DFT results

orthorhombic Y2Ni2Sn in Immm | DFT (PBEsol) | volume 19.3 Å³/atom
alpha-LaS2 in P21/c | DFT (LDA) | computed band gap 0.37 eV
tetragonal LaCa4Mg in P4/mmm | DFT (PBEsol) | resistivity times mean free path, ρλ (along c) 27.08 10⁻¹⁶ Ω m² | Poisson's ratio (Hill average) 0.295 | longitudinal speed of sound in a polycrystal 3.761 km/s | transverse speed of sound in a polycrystal 2.029 km/s | elastic Debye temperature 203.9 K
Pb5SnS5Se in P3m1, +3.6% biaxial strain in the (0001) plane, other dimensions held | PET-MAD-S 1.6 (machine-learned potential) | lowest optical phonon at the zone centre (negative if imaginary) -60.89 cm⁻¹
tetragonal Hf4CuGa in I422 | DFT (r2SCAN) | energy of formation -0.26 eV/atom
Sc2PdAg in P4/mmm | rMS-RPBEl | energy of formation -0.64 eV/atom
orthorhombic Ga3AlSb4 in Amm2 | DFT (LDA) | highest zone-centre vibration of the computed cell 328.9 cm⁻¹
TeO2 in Aea2 | HSE06+D3(BJ) | lowest optical phonon at the zone centre (negative if imaginary) -35.09 cm⁻¹
monoclinic Sc6As3TeSe2 in C2/m | DFT (r2SCAN) | volume 21.3 Å³/atom
tetragonal Ge3C in P-4m2 | DFT (PBEsol) | elastic Debye temperature 438.2 K
orthorhombic MgZn4S3Te2 in Imm2, uniaxially strained by +2% along [100] | DFT (r2SCAN) | energy relative to the unstrained cell 2.184 meV/atom | uniaxial stress, positive in tension 1.459 GPa
rhombohedral CaAl2P2 in R-3m | PBEsol on HSE06 bands+SOC | electron mobility at 300 K (mean over directions) 150.4 cm²/(V s) | electron mobility at 300 K (in the basal plane) 205.8 cm²/(V s) | electron mobility at 300 K (along c) 39.55 cm²/(V s) | hole mobility at 300 K (mean over directions) 389.8 cm²/(V s) | hole mobility at 300 K (in the basal plane) 204.8 cm²/(V s) | hole mobility at 300 K (along c) 759.7 cm²/(V s)
tetragonal Ti4TaCo5 in P4/mmm | SevenNet-0 (machine-learned potential) | energy of formation -0.38 eV/atom
trigonal SrCaS2O8 in P-3m1 | r2SCAN+rVV10 | mean electron mass 0.69 m_e
In2PAs in R3m, +3% biaxial strain in the (0001) plane | DFT (PBEsol) (remark: without LO-TO splitting) | top optical phonon 310 cm-1
Ga4Al2As5Sb in P3m1 | B3PW91 | computed smallest direct gap 1.064 eV